Simulation summary

With HSE06-D3//r²SCAN+rVV10, we obtain for EtOH adsorbed on GaN(10-10), with one F on each top Ga and one H on each top N (associative (non-dissociative) adsorption at 1.01 nm⁻²) (remark: not checked against measurements) an adsorption energy, negative when adsorption is favourable of -0.87 eV. With DFT-PBEsol, we obtain for diffusion of the pair of substitutional Ta and a vacancy on Al sites along the Σ3 (112)[1-10] symmetric tilt grain boundary in L12 Al3Sc (remark: not checked against measurements) a migration barrier E$_m$, [1$\bar{1}$0] direction of 2.51 eV, a migration barrier E$_m$, [11$\bar{1}$] direction of 2.51 eV, an excess migration barrier over bulk for the easiest direction of 1.01 eV and a migration barrier in the easiest direction minus the bulk's, plus the segregation energy of -0.47 eV. With PBEsol on HSE06 geometries, we obtain for interstitial H (charge +1; 0.1 Å into the amorphous SiO2 from the interface; nearest its centre are H at 0.0 Å, O at 1.0 Å and O at 1.6 Å) in a stack of amorphous SiO$_2$ with an amorphous HfO$_2$ overlayer (remark: atoms' shifts narrowly missed their lab check; one small model of the interface) an initial-state Hf 4f XPS shift produced by the defect at a single atomic site 2.7 Å from its center of 0.29 eV, an initial-state Hf 4f XPS shift produced by the defect at a single atomic site 2.8 Å from its center of 0.40 eV, an initial-state O 1s XPS shift produced by the defect at a single atomic site 2.9 Å from its center of 0.29 eV, an average initial-state O 1s BE shift due to the defect for 2 atoms 3.1 Å from its center of 0.32 eV, an initial-state O 1s XPS shift produced by the defect at a single atomic site 3.2 Å from its center of 0.43 eV and an initial-state O 1s XPS shift produced by the defect at a single atomic site 3.3 Å from its center of 0.29 eV. Calculations on K on W's site in amorphous Ni55W45 (mean over sites) with PBEsol on r²SCAN geometries (remark: not checked against measurements; a learned potential made the glass; only 1 site gave a value) yield a substitutional defect formation energy (bulk K and bulk W reservoirs) of 4.99 eV. Calculations on the reaction O-GaMe2* + O3 → O-GaMe(OOOMe)* (oxidant's insertion; following O-H* + GaMe3 → O-GaMe2* + CH4; the grafted Ga is bonded to one O and one OH of the surface) on α-cristobalite SiO$_2$(101) surface with a single-silanol density of 4.9 nm⁻² (slab model with a 1.63 nm² lateral cell) with r²SCAN+rVV10 (remark: not checked against measurements; a higher saddle may lie on the way; a lower path may exist; one determinant describes ozone poorly; the saddle covers only a later part of the step; the saddle may be that of another motion) yield a barrier height with respect to the start of the path of 0.02 eV and an E$_{TS}$ − E(separated reactants) of -0.73 eV. With DFT (r2SCAN), we obtain for an In atom (bonded to 5 O and 1 H; to 5 O without the defect; 1.95 Å from the defect) at interstitial H (charge -1; as H on metal; nearest metals Zn at 1.6 Å, In at 1.9 Å, Zn at 2.4 Å, Zn at 3.1 Å and Zn at 3.4 Å) in a-InZnO (In:Zn = 1:3) (remark: not checked against measurements; a learned potential made the glass; usually not the lowest form at this charge; without the cell's charged background, about 0.2 eV higher per unit of positive charge; with the core hole its sign may differ) an initial-state In 1s binding energy relative to the average for indium in the defect-free film of -0.19 eV and an In 1s binding energy shift in the initial-state approximation, relative to the same atom without the defect of 0.15 eV. Calculations on a near-interface Ga dangling bond with three N back-bonds at HfO$_2$/GaN(0001) (0.7 Å into the GaN from interface 1, the Ga face, (0001), of GaN against HfO2, total charge 0, reaction: Ga• + HF → Ga-F + H) with r²SCAN+rVV10 (remark: one path at one site in one model; the released atom ends up bonded, not free; not checked against measurements) yield a relative energy of the initial state (zero: separated neutral dangling bond and HF gas molecule) of -0.50 eV and an E$_{TS}$ − E(DB⁰) − E(HF, gas) of 0.25 eV. Calculations on an In atom (bonded to 6 O at 2.13 to 2.31 Å; bonded to the added O; 0.7 Å into the amorphous InGaZn4O7 from the interface) at interstitial O (charge 0; 1.4 Å into the amorphous Al2O3 from the interface) in a stack of amorphous InGaZn$_4$O$_7$ with an amorphous Al$_2$O$_3$ overlayer with r²SCAN ΔSCF on HSE06 geometries (remark: atoms' shifts narrowly missed their lab check; one small model of the interface; includes a wider rearrangement of the stack; atoms move off their sites) yield a core-level shift (CLS) of In 3d from its mean binding energy inside the pristine (defect-free) amorphous InGaZn$_4$O$_7$ of 0.40 eV. With HSE06 on r²SCAN geometries, we obtain for an O atom (bonded to 3 In and 1 Ga; 3.32 Å from the defect) at interstitial H (charge +1; as a hydroxyl; nearest metals Zn at 2.3 Å, Zn at 2.4 Å, Zn at 2.5 Å, Ga at 2.6 Å and In at 2.9 Å) in a-InGaZnO$_4$ cooled at a rate of 3 × 10¹² K/s (remark: such values missed their lab check; a learned potential made the glass; includes a lasting rearrangement of the glass) a ¹⁷O C_Q of -2.77 MHz. With DFT (r2SCAN), we obtain for an O atom (bonded to 1 In and 2 Ga; 3.06 Å from the defect) at interstitial H (charge -1; as H on metal; nearest metals Ga at 1.5 Å, Ga at 2.7 Å, Ga at 2.9 Å, In at 3.2 Å and Ga at 3.3 Å) in a-InGaO (In:Ga = 1:5) (remark: such values missed their lab check; a learned potential made the glass; usually not the lowest form at this charge; includes a lasting rearrangement of the glass) a ¹⁷O C_Q of 3.72 MHz and a η (EFG) of 0.52. With DFT (r2SCAN), we obtain for interstitial Au in NiSi2 in Fm-3m (remark: not checked against measurements; it pushes an atom of Si off its site) a solution energy of Au relative to bulk Au of 3.81 eV. Calculations on Zr on Y's site in cubic Y2O3 in Ia-3 (on the Y site with 6 O neighbours at a mean 2.28 Å, net spin 1 μB at charge 0 and 0 μB at charge -1, in a metastable form at charge 0) with DFT (r2SCAN) yield a total mass-weighted distortion ΔQ (0/-1) of 2.80 amu^½ Å and a largest atomic displacement between the 0 and -1 charge states of 0.23 Å. With DFT (r2SCAN), we obtain for an O atom (bonded to 2 In and 2 Zn; to 2 In and 3 Zn without the defect; 3.85 Å from the defect) at interstitial H (charge -1; as H on metal; nearest metals In at 1.8 Å, Zn at 2.6 Å, In at 3.1 Å, Zn at 3.1 Å and Zn at 3.1 Å) in a-InZnO (In:Zn = 1:1) (remark: not checked against measurements; a learned potential made the glass; usually not the lowest form at this charge; without the cell's charged background, about 0.2 eV higher per unit of positive charge; with the core hole its sign may differ) an initial-state O 1s binding energy relative to the average for oxygen in the defect-free film of 0.05 eV and an O 1s binding energy shift in the initial-state approximation, relative to the same atom without the defect of 0.01 eV. With HSE06 on r²SCAN geometries, we obtain for an In atom (bonded to 6 O; 3.49 Å from the defect) at an O vacancy with one H 3.3 Å away (charge -1; as H on metal; the missing O was bonded to 3 In and 1 Zn; the metals nearest to the vacant site are In at 1.8 Å, In at 1.9 Å, In at 2.0 Å, In at 3.4 Å and In at 3.5 Å) in a-InZnO (In:Zn = 2:1) (remark: such values missed their lab check, which had only other elements; a learned potential made the glass; metals trap two of the electrons, and in HSE06 such forms are almost never as stable as charge +1) a C_Q (e²qQ/h) of ¹¹⁵In of 177 MHz. Calculations on the gas-phase protolysis In(CH3)3 + PH3 → In(CH3)2(PH2) + CH4 with PBE0-D3(BJ)//ωB97X-D3(BJ) (remark: the same calculation in ωB97M-V missed its lab check on activation energies) yield an activation enthalpy at 298 K relative to the separated reactants on the singlet surface of 91.2 kJ/mol. Calculations on CuBe in Pm$\bar{3}$m ((112)[$\bar{1}$$\bar{1}$1] shear loading, all other σ$_{ij}$ = 0) with DFT (r2SCAN) (remark: this method missed its lab check; the structure may change to another form before the highest stress) yield a theoretical shear strength at the first true-stress peak of 4.63 GPa and a normalized ideal shear strength τ$_{max}$/G of 0.087. Calculations on the gas-phase abstraction Mo((CH3)3CN)2Cl2 + H → Mo((CH3)3CN)2Cl + HCl with ωB97X-D3(BJ) yield a ΔS‡ (298 K, 1 bar, doublet path, vs. separated reactants) of -96.7 J/(mol K) and a zero-point energy correction to the activation enthalpy from separated reactants (doublet pathway) of 11.8 kJ/mol. Calculations on interstitial H (H$_\text{i}$) in hexagonal germanium oxide (charge +1, C1 symmetry, local vibrational mode: the 3rd highest of 3, a bend or wag of H across its bond to O, in a phonon gap) with DFT (r2SCAN) yield a kinetic energy distribution (KED) fraction for the H atom in the defect of 0.79, a fraction of the mode's kinetic energy on one O atom 0.99 Å from the defect H atom of 0.08, a squared amplitude of the normalized mass-weighted eigenvector on an O atom close to the defect of 0.04 and an angle between the c axis and the displacement of the defect H atom of 39 °. Calculations on the gas-phase protolysis Rh(CH2CHCH2)3 + HBr → Rh(CH2CHCH2)2Br + CH3CHCH2 with ωB97M-V//ωB97X-D3(BJ) (remark: this method missed its lab check on activation energies) yield an activation enthalpy at 298 K relative to the separated reactants on the singlet surface of 28.2 kJ/mol. With r²SCAN ΔSCF, we obtain for a Zn atom (neighbours O at 1.94, 1.95 and 1.98 Å; H at 1.64 Å; nearest metal Zn at 2.59 Å; 1.64 Å from the defect) at interstitial H (charge -1; as H on metal; nearest metals Zn at 1.6 Å, Zn at 1.7 Å, Zn at 2.4 Å, Zn at 2.4 Å and Zn at 3.0 Å) in amorphous Ga-Zn oxide (Ga:Zn = 1:5) (remark: not checked against measurements; a learned potential made the glass; usually not the lowest form at this charge; without the cell's charged background, about 0.2 eV higher per unit of positive charge) a zinc 2p core-level binding energy minus its mean value in the film without defects of 0.17 eV. Calculations on Rh(CH2CHCH2)(CO)2 adsorbed on Si-terminated MnP-type RhSi(011) (axes b < a < c) precovered with 7.6 CH3 per nm² (slab area 1.58 × 10⁻¹⁴ cm² per cell) with rev-vdW-DF2 (remark: the layer rearranges into a higher form than its reference, and a lower one may exist; the search may have missed a lower arrangement of the layer) yield a sum of net atomic Bader charges over the adsorbate of -1.42 e, a work function change upon adsorption, ΔΦ of 0.00 eV and a highest harmonic vibrational frequency of the adsorbate of 3158 cm-1. Calculations on the aqueous oxidation of the Si-Si bond of Si(OH)3-SiH(SiH3)2 (a cluster model of silicon) by peracetic acid (3 further explicit waters, etchant at 1 mol/L, multistep oxidation) with ωB97M-V/C-PCM//B3LYP-D4 (remark: this method missed its lab check) yield a Gibbs free energy of activation ΔG‡ at 25 °C for the greatest climb from the reactants or any previously reached minimum of 76.3 kJ/mol and a log10 of the pseudo-first-order Eyring rate constant per bond in s⁻¹ at 25 °C and 1 mol/L etchant of -0.6. With r²SCAN+rVV10, we obtain for the band of the Si-N stretch of N bonded to two C and Si (mixed with the symmetric N-C stretch of CH3 bonded to N; one mode per cell) at the reacting site after the step HfCp(NMe2)3 → Hf(C5H5)(NMe2)2* + NMe2* on bare Si(100), with buckled dimers (p(2×2)) (1.2 nm² cell) (remark: not checked against measurements; the product may have lower forms) an IR intensity per cell with the field normal to the surface of 4.8 km/mol. With harmonic transition-state theory on RPBE//rev-vdW-DF2, we obtain for the reaction TiBr4* → TiBr3* + Br* on Al-terminated Al3Ti(110) precovered with 17.1 Al per nm² (1.4 nm² cell) (remark: DFT didn't follow the whole path; may be too fast, as any rise to the separated fragments isn't counted; the reactant is unbound in this method, so this means little) a lg(k$_{fwd}$/s⁻¹) at 200 °C of 10.5, a lg(k$_{fwd}$/s⁻¹) at 300 °C of 10.8 and a lg(k$_{fwd}$/s⁻¹) at 400 °C of 11.0. With r²SCAN ΔSCF on r²SCAN+rVV10 geometries, we obtain for a Co atom (in C12H10Co2O6; bonded to 4 C and Co, and to 2 Mo of the surface) of reacted dicobalt hexacarbonyl tert-butylacetylene (rearranged) on Mo(110) surface with a 1/2 ML (2×1) oxygen overlayer in threefold sites (adsorbed at an areal density of 0.55/nm²) (remark: not checked against measurements; other products may be lower; less sure for a transition metal in a compound) a core-level Co 2p3/2 binding-energy shift (relative to Co bonded to 5 C and Co in gaseous CCTBA, after adding the adsorbate-free surface's work function) of -1.91 eV, an initial-state part of the Co 2p3/2 shift (relative to Co bonded to 5 C and Co in gaseous CCTBA, after adding the adsorbate-free surface's work function) of 0.28 eV and a final-state (screening) part of the Co 2p3/2 shift (relative to Co bonded to 5 C and Co in gaseous CCTBA, after adding the adsorbate-free surface's work function) of -2.19 eV. Calculations on Rh(acac)(CO)$_2$ adsorbed on the (111) surface of Rh precovered by Al at 11.4 per nm² (1.57 nm² cell, acac: acetylacetonate) with optB88-vdW//rev-vdW-DF2 (remark: the same calculation in rev-vdW-DF2 missed its lab check on clean surfaces; the surface itself rearranges; a bond is so stretched that an adsorbate may be little more than its pieces; it may split as it lands; the layer has a lower arrangement that the search missed; the search may have missed a lower arrangement of the layer; it binds differently on the clean surface) yield a weakening of adsorption relative to the clean surface (positive if weaker) of -1.08 eV. Calculations on a regular Ge–Ge bond with 2 extra H near the interface of Ge(001) capped by GeO$_2$ (model 2) (0.0 Å on the germanium side of interface no. 1) with hybrid DFT (HSE06) (remark: one site in one model; one charge is only metastable; the passivant doesn't stay bonded at the defect; the defect moves or rebonds away from this site; this method missed its lab check) yield an ε(+2/0) − E$_{VBM}$, Ge of -0.08 eV and an ε(+1/0) − E$_{VBM}$, Ge of -0.26 eV. With RPBE, we obtain for a single Ni adatom on Ti(0001) with both in-plane lattice constants reduced by 1.5% (remark: the same calculation in r2SCAN+rVV10 missed its lab check on metal adatoms) an adatom binding energy relative to the free atom (negative = bound) of -4.409 eV. Calculations on Na/F co-doped CaTiO$_3$ perovskite (1 Na replacing Ca and 1 F replacing O per 8 f.u.) (lowest in energy of the configurations tested, no applied stress, space group Pm, referred to pseudocubic axes a ≤ b ≤ c) with DFT (LDA) (remark: not checked against measurements; the perovskite cell's tilts and polarity may come from its cation order) yield an average bond angle at anions shared by neighboring octahedra of 153.1 ° and a maximum lattice angle deviation from 90° of 1.2 °. Calculations on the formation of Ta(GeH$_2$Cl)Cl$_4$ from TaCl$_5$ and GeH$_2$ via gas-phase insertion with PW6B95-D3(BJ)//ωB97X-D3(BJ) (remark: the same calculation in ωB97M-V missed its lab check on transition metals' reaction enthalpies; the bond is only partly broken in the product) yield an enthalpy of reaction at 298 K of -148.0 kJ/mol. Calculations on gaseous SbOF2 (name: difluorooxoantimony) with binary-encounter-Bethe (BEB) theory on Hartree-Fock orbitals with an ωB97M-V threshold (remark: not checked against measurements) yield a total ionisation cross section σ$_{ion}$ for 12 eV electrons of 0.0108 Å² and a total ionisation cross section σ$_{ion}$ for 15 eV electrons of 0.304 Å². With transition-state theory on PBEsol with r²SCAN+rVV10's prefactor, we obtain for an aluminum adatom on magnesium (0001) (remark: the same calculation in r2SCAN+rVV10 missed its lab check on barriers; the prefactor is assumed, and may be tenfold off) a per-path rate constant for adatom exchange with a surface atom at 25 °C of 11000 s⁻¹, a per-path rate constant for adatom exchange with a surface atom at 100 °C of 530000 s⁻¹, a per-path rate constant for adatom exchange with a surface atom at 250 °C of 4.3e+07 s⁻¹ and a per-path rate constant for adatom exchange with a surface atom at 400 °C of 4.9e+08 s⁻¹.